| Formula | Space group | System | Theory | Remark | Result |
|---|---|---|---|---|---|
| clean (111) surface of rhodium | - | C atom (bonded to H, 2 C and Hf, and to Rh of the surface) of intact adsorbed HfCp(NMe2)3, adsorbate coverage of 1.01 per nm² | r2SCAN on r2SCAN+rVV10 geometries | partly dissociated, with a bond stretched by over 18% | atoms-in-molecules (AIM) charge on C in the ground state -0.22 e; Bader atomic charge q(C) in the core-hole final state, hole charge counted -1.09 e; adsorbate Bader electron gain in the core-hole state (overstates charge transfer) 0.93 |
| monoclinic ZrO2 | P21/c | Si on Zr's site next to Ti on Zr's site, charge +1, spin 1/2, about C1 symmetry, nucleus: Zr with 7 O at 2.04 to 2.27 Å, 2.24 Å from the atom with the most spin | DD-PBE0 on HSE06 geometries | a lower, rearranged state exists | ⁹¹Zr quadrupole coupling constant CQ 19.7 MHz; ∫(ρ↑ − ρ↓) dV over the atom's Voronoi cell -0.003 electrons |
| non-crystalline In-Zn oxide of metal composition In:Zn = 1:2 | - | O atom (neighbours Zn at 1.96 Å (which has 4 O), Zn at 1.98 Å (4 O), In at 2.14 Å (5 O), In at 2.46 Å (5 O); 3.73 Å from the defect) at an O vacancy (charge +2; the missing O was bonded to 5 Zn; nearest metals Zn at 2.0 Å, Zn at 2.1 Å, Zn at 2.1 Å, Zn at 2.5 Å and Zn at 2.5 Å) | HSE06 ΔSCF on r2SCAN geometries | not checked against measurements; a learned potential made the glass; includes a lasting rearrangement of the glass; without the cell's charged background, about 0.2 eV higher per unit of positive charge | O 1s core-level binding energy shift relative to the O average in the defect-free film -0.04 eV |
| Ga7AlAs8 | F-43m | interstitial Ru, an ordered alloy | r2SCAN with HSE06 band edges | a lower state may be missing | lowest stable charge state 0.00 e |
| pre-reaction complex of the gas-phase insertion Nb(CH3)3Cl2 + SiCl2 → Nb(SiCl2CH3)(CH3)2Cl2 | - | calculated as a singlet | ωB97X-D3(BJ) | - | Nb–C distance (bond broken in the reaction) 2.13 Å; Mayer bond order of the Nb–C bond broken in the reaction 1.15; r(Nb–Si) for the bond made in the reaction 3.76 Å; Nb-Si Mayer bond order (bond formed by the reaction) 0.04; r(Si–C) for the bond made in the reaction 4.03 Å; Si-C Mayer bond order (bond formed by the reaction) 0.00 |
| HfZrO4 (HZO) | No. 7 | Sc–F complex (ScHf–FO), spin-1/2 center of approximate C1 symmetry in the -1 charge state, on the O site bonded to 2 Hf and 1 Zr (mean bond length 2.11 Å), polar o-phase, Hf and Zr ordered on alternate (001) planes | PBEsol on HSE06 geometries | - | summed spin population Σρ(F) 0.01 electrons; summed spin population Σρ(Hf) 0.14 electrons; summed spin population Σρ(O) 0.30 electrons; summed spin population Σρ(Sc) 0.00 electrons; summed spin population Σρ(Zr) 0.54 electrons |
| rutile tin dioxide | - | Sn-site vanadium, charge 0, spin 1/2, about D2h symmetry, nucleus: O with 1 V at 1.97 Å and 2 Sn at 2.08 Å, 1.97 Å from the atom with the most spin, mean of 4 alike | PBEsol on HSE06 geometries | - | ¹⁷O isotropic hyperfine coupling constant -1.80 MHz; anisotropic part b of the ¹⁷O hyperfine interaction (A∥ = a_iso + 2b) -2.13 MHz; quadrupolar coupling constant χ of oxygen-17 4.40 MHz; ∫(ρ↑ − ρ↓) dV over the atom's Voronoi cell -0.001 electrons |
| α-cristobalite SiO2(101) with 4.9 single silanols per nm² | - | band of the Si-O stretch of OH bonded to Si (mixed with the bend of OH bonded to Ge; motion of the slab's own bonds; 4 modes per cell) at the reacting site before the step Ge-O-H* + Hf(NMe2)4 → Ge-O-Hf(NMe2)3* + HNMe2 (earlier: GeCl4 binds at O-H and loses Cl as HCl, then H2O replaces the grafted group's Cl with OH, releasing HCl (three times)), 1.6 nm² cell | r2SCAN+rVV10 | such values missed their lab check in r2SCAN+rVV10 | harmonic vibrational frequency (intensity-weighted average) 925 cm-1; harmonic frequency with H replaced by D 879 cm-1 |
| amorphous In-Ga oxide (In:Ga = 1:5) | - | Ga atom (neighbours O at 1.81, 1.82, 1.82 and 1.90 Å; nearest metal Ga at 2.67 Å; 2.28 Å from the defect) at interstitial H (charge +1; as a hydroxyl; nearest metals Ga at 2.3 Å, In at 2.6 Å, Ga at 2.7 Å, In at 2.9 Å and In at 2.9 Å) | HSE06 ΔSCF on r2SCAN geometries | not checked against measurements; a learned potential made the glass; without the cell's charged background, about 0.2 eV higher per unit of positive charge | Ga 2p core-level binding energy shift relative to the Ga average in the defect-free film 0.37 eV |
| restructured form of adsorbate-free C54-TiSi2(001) after adsorbing 11.5 N per nm² | - | reaction NH3(g) → N(surface) + 3/2 H2(g), 1.57 nm² supercell | RPBE//r2SCAN+rVV10 | not checked against measurements; a rebuilt layer, which a real surface needn't reach | average reaction energy from zero to this coverage -0.21 eV |
| diamond cubic silicon | - | Li–Zn complex (Li_i–Zn_Si), charge 0, spin 1/2, about C1 symmetry, nucleus: Si with 4 Si at 2.36 to 2.37 Å, 5.91 Å from the atom with the most spin | r2SCAN on HSE06 geometries | probably depends on the cell's size | ∫(ρ↑ − ρ↓) dV over the atom's Voronoi cell 0.029 electrons |
| bare RuO2(110) | - | ordered monolayer of the alcohol C12H26O (R-OH → RO* + H*, R = dodecyl, H* on a surface anion) | BEEF-vdW on rev-vdW-DF2 geometries | this kind of calculation missed its lab check; r2SCAN+rVV10's magnetism here may be an artefact; at one density or more, protons moved, so the layer isn't quite the equation's product; at one density or more, without spin, though the layer may be magnetic | packing density with the lowest energy per molecule among 2.55, 3.4 and 5.1 2.55 molecules/nm² |
| HfSiO4 (hafnium silicate) | No. 141 | N–B complex (NO–BSi), charge -1, spin 1/2, about Cs symmetry, nucleus: O with 1 Si at 1.62 Å and 2 Hf at 2.11 to 2.25 Å, 2.88 Å from the atom with the most spin, mean of 2 alike | DD-PBE0 on HSE06 geometries | the sign means little, as η is near 1 | quadrupolar coupling constant χ of oxygen-17 2.53 MHz |
| adsorbate-free In2O3(111) in the bixbyite structure | - | surface In atom (bonded to 5 O, and to Cl of the adsorbate; 0.8 Å below the adsorbate-free surface's top heavy atom; one of 2 alike) beside reacted SiCl4 (split into Cl3Si (on O) and Cl (on In)), adsorbate coverage of 0.56 per nm² | HSE06 ΔSCF on r2SCAN+rVV10 geometries | its lab check passed, but had no case like this; other products may be lower | ΔEB(In 3d5/2) relative to the substrate line -0.05 eV |
| the gas-phase protolysis SiF4 + HBr → SiBrF3 + HF | - | - | transition-state theory with Eckart tunneling on PW6B95-D3(BJ)//ωB97X-D3(BJ) | the same calculation in ωB97M-V missed its lab check on rates | log10(k∞/cm³ molecule⁻¹ s⁻¹) at 100 °C -34.9; log10(k∞/cm³ molecule⁻¹ s⁻¹) at 200 °C -30.1; log10(k∞/cm³ molecule⁻¹ s⁻¹) at 300 °C -26.9; log10(k∞/cm³ molecule⁻¹ s⁻¹) at 400 °C -24.7 |
| reaction Al(CH3CH(CH2)CH3)2Cl* → Al(CH3CH(CH2)CH3)Cl* + CH3CH(CH2)CH3* on Al-terminated D023-ZrAl3(110) | - | - | optB88-vdW//rev-vdW-DF2 | this method puts whole depositions too far uphill | ΔE_rxn (species adsorbed separately) -0.23 eV |
| bare monoclinic HfO2(-111) | - | Si atom (bonded to 3 H and N; one of 2 alike) of intact adsorbed trisilylamine, coverage 0.76 per nm² | r2SCAN on r2SCAN+rVV10 geometries | at best metastable, as a reacted form is lower | atoms-in-molecules (AIM) charge on Si in the ground state 2.73 e; Bader atomic charge q(Si) in the core-hole final state, hole charge counted 2.04 e; adsorbate Bader electron gain in the core-hole state (overstates charge transfer) 0.21 |
| the aqueous conversion of [Zr(C7H3NO4)(OH)2(H2O)2] (pentagonal bipyramidal, singlet, ligand bound by 2 carboxyl O and 1 ring N) to [Zr(C7H3NO4)(OH)2(H2O)3] (dodecahedral, singlet, ligand bound by 2 carboxyl O and 1 ring N) | - | balanced by liquid water; ligand, in any protonation state: dipicolinate | ωB97M-V/SMD//B3LYP-D4 with no outer waters | not checked against measurements | standard Gibbs free energy change at 25 °C 19.3 kJ/mol |
| tetragonal (P42/nmc) ZrO2 with Gd on 12.5% of the cation sites and compensating vacancies on 3.12% of the O sites | - | clamped to the polar phase's (111) plane at -2% biaxial strain, in its own lowest orientation, one quasi-random Zr28Gd4O62 cell | HSE06 on r2SCAN+rVV10 geometries | the same calculation in r2SCAN+rVV10 missed its lab check | energy relative to the antipolar Pbca film -44.7 meV per formula unit |
| zinc-blende ZnSe | F-43m | Ge on Zn's site, in its lowest form at each charge | DD-r2SCAN | not checked against measurements | (2+/+) double donor level above the valence band 1.23 eV; pressure dependence of the (+2/+1) level above EV, d(ET − EV)/dP 1 meV/GPa; shift per unit pressure of the (+2/+1) trap depth measured from the conduction band edge, EC − ET 69 meV/GPa |
| V_O–2H complex near the Al2O3/Al0.25Ga0.75N(0001) interface | - | 0.8 Å into amorphous Al2O3 from interface 1 (Ga face, (0001), of Al0.25Ga0.75N) | DFT-HSE06 | one site in one model; a nearby site is lower; a lower state of another sort isn't counted; a lower structure may be missing; not checked against measurements | −ΔE for the capture of 2 free H atoms, with q = +2 before and after capture 4.74 eV; Eb relative to 2 isolated H atoms (Eb > 0 if bound), EF at midgap of Al0.25Ga0.75N 4.74 eV |
| rock-salt magnesium oxide | - | Mg-site Co (CoMg), total spin moment of 3 μB in the 0 charge state and 2 μB in the -1 charge state | HISS | such barriers missed their lab check, and real ones can be far lower | classical electron-capture energy barrier from the crossing of the configuration-coordinate curves, initial charge 0 0.14 eV; activation barrier for capture of an electron at charge 0, Marcus model 0.13 eV |
| RuSi (ruthenium monosilicide) | No. 221 | vacancy-mediated Mn diffusion, replacing silicon, with a silicon-site vacancy as its partner | RPBE on r2SCAN geometries | not checked against measurements; activation energies built on it missed their lab check | 3D migration barrier 2.89 eV; energy of the highest solute–vacancy exchange transition state above the lowest-energy solute–vacancy pair 2.89 eV |
| amorphous InGaZnO4 (cooled at 3 K/ps) | - | Zn atom (bonded to 3 O; 3.97 Å from the defect) at interstitial H (charge -1; as a hydroxyl; nearest metals Ga at 2.4 Å, Ga at 2.4 Å, Zn at 2.6 Å, Ga at 3.2 Å and Ga at 3.3 Å) | DFT-r2SCAN | not checked against measurements; a learned potential made the glass; it may ionize in a larger cell; metals trap two of the electrons, and in HSE06 such forms are almost never as stable as charge +1; without the cell's charged background, about 0.2 eV higher per unit of positive charge; with the core hole its sign may differ | initial-state zinc 1s core-electron binding energy minus its mean value in the film without defects 0.67 eV; Zn 1s binding energy shift without final-state effects, relative to the same atom in the absence of the defect -0.12 eV |
| non-crystalline In-Zn oxide of metal composition In:Zn = 2:1 | - | O atom (bonded to 3 In and 1 Zn; 3.48 Å from the defect) at two interstitial H from a split H2 (charge 0; as one H on metal and a hydroxyl; the metals nearest to either H are Zn at 1.8 Å, In at 2.0 Å, Zn at 2.5 Å, In at 2.6 Å and In at 2.6 Å) | LAK on r2SCAN geometries | such values missed their lab check; a learned potential made the glass | ¹⁷O quadrupole coupling constant (C_Q) 3.04 MHz |
| interstitial H in amorphous In-Ga oxide (In:Ga = 1:2) | - | 180-atom sample no. 4 | DD-PBE0 + transition-state theory with r2SCAN prefactors | a learned potential made the glass; the activation energy is too high, to judge by measurements | log₁₀(D / cm² s⁻¹) in charge state +1 at 100 °C -22.0; log₁₀(D / cm² s⁻¹) in charge state +1 at 200 °C -17.6; log₁₀(D / cm² s⁻¹) in charge state +1 at 300 °C -14.8; log₁₀(D / cm² s⁻¹) in charge state +1 at 400 °C -12.8 |
| post-reaction adduct of the vapor-phase protonolysis RhF6 + (CH3)2NNH2 → Rh(CH3N(CH3)NH)F5 + HF | - | total spin 3/2 | ωB97X-D3(BJ) | - | entropy relative to the separated reactants at 298 K and 1 bar -127.7 J/(mol K); internuclear distance R(F–H) of the additional bond between the two reactant fragments 1.52 Å; F–H Mayer BO (additional inter-reactant bond) 0.13; Hirshfeld charge of the first reactant fragment -0.57 e; spin density summed over the first reactant's atoms 2.24 |
| metathesis reaction WHCl5 + BH3 → WH2Cl4 + BH2Cl in the gas phase | - | - | PBE0-D3(BJ)//ωB97X-D3(BJ) (ωB97X-V for some structures) | not checked against measurements | relative enthalpy ΔH of the singlet TS in step 2 of 2 at 298 K (separated reactants as zero) -76.6 kJ/mol |
| perovskite BaTiO3 with 1 Mg for Ti and 2 Nb for Ti in 8 formula units | - | lowest arrangement found, stress-free, space group Cm | r2SCAN+rVV10 | not checked against measurements | mean barium–ligand distance 2.850 Å; shortest Ba bond length 2.743 Å; Ba effective coordination number 11.9; largest deviation of Ba from its ideal lattice site 0.13 Å; mean magnesium–ligand distance 2.109 Å; shortest Mg bond length 2.097 Å |
| diamond-cubic Ge | Fd-3m | interstitial Pt, neutral, 1e20 defects/cm³ | HSE06 (partly with r2SCAN force constants) + T-matrix and Boltzmann transport | the same calculation in r2SCAN missed its lab check; from a small supercell, whose images affect the defect strongly; rough, as an atom is too loosely held to be harmonic | mean phonon scattering rate at 0.5 THz due solely to defect-induced IFC changes 0.020 ns⁻¹; mean phonon scattering rate at 1 THz due solely to defect-induced IFC changes 0.46 ns⁻¹; mean phonon scattering rate at 1.5 THz due solely to defect-induced IFC changes 38 ns⁻¹; mean phonon scattering rate at 2 THz due solely to defect-induced IFC changes 48 ns⁻¹; mean phonon scattering rate at 3 THz due solely to defect-induced IFC changes 93 ns⁻¹; mean phonon scattering rate at 4 THz due solely to defect-induced IFC changes 88 ns⁻¹ |
| β-Si3N4(0001) surface with 6.0 Cl atoms and 6.0 NH groups per nm² | - | etch step (*N)2(*NH)SiCl + HF(g) + H2O(g) → (*N)2SiClF + *NH2 + H2O(g) (HF breaking the Si-N back bond (to *NH), with H2O as the proton's relay), cell area 1.50 nm² | RPBE//r2SCAN+rVV10 | not checked against measurements | simultaneous adsorption energy of both reactant molecules (below zero when bound) -0.25 eV |
| zinc-blende cadmium telluride | No. 216 | P–P complex (PTe–PTe), charge +2, C1 symmetry, local vibrational mode: the 3rd highest of 7 found about its light atoms, shared by the defect's P and P | HSE06 at r2SCAN's lattice | - | harmonic mode frequency ω (64-site supercell, Brillouin zone sampled at one point) 321 cm-1 |